Simulation summary

KPd₅As₃ [No. 63]
functional: r2SCAN
calculated electronic band gap: 0.00 eV

BaBS₃ [No. 1]
functional: r2SCAN+rVV10
atomic volume: 25.0 Å³/atom

SrLa5Bi6 [C2/m]
functional: r2SCAN+rVV10
modulus of rigidity: 23 GPa
E: 60 GPa

Zn5Se4S [R3m]
functional: G0W0 from r2SCAN (with r2SCAN's spin-orbit coupling added)
calculated minimum direct gap minus fundamental gap from G0W0 with spin-orbit coupling: 0.00 eV

Pd7BiAs2 [I4/mmm]
functional: r2SCAN
calculated electronic band gap: 0.00 eV

SrIn2O4 [Pnma]
functional: r2SCAN
mass density: 6.81 g cm⁻³
signed distance to the hull of all other phases (positive above): -65 meV atom⁻¹
cohesion energy: 4.79 eV per atom

Ca₂TiSnSi₂O₁₀ [No. 2], element: Ca
functional: r2SCAN, harmonic
single-axis r.m.s. atomic displacement √⟨u²⟩ of Ca at T = 298 K (r2SCAN meta-GGA): 0.117 Å

CaGdO2 [R-3m]
functional: r2SCAN
ΔHf: -3.06 eV per atom

Ba(O2)2 [C2/c]
functional: HSE06
calculated electronic band gap: 0.22 eV

Y2WO6 [P2/c]
functional: DD-r2SCANH with spin-orbit coupling
calculated electronic band gap: 5.61 eV

α-moly disilicide [No. 139]
functional: r2SCAN
hyperbolic bandwidth: 0.00 eV
C* (CIE L*C*h): 6
perceptual lightness L*: 74
CIELAB a*: 0.00
b* (yellowness/blueness): -6
minimum plasma frequency over polarization directions: 2.14 eV

K4ThO4 [P-1]
functional: HSE06
calculated electronic band gap: 3.15 eV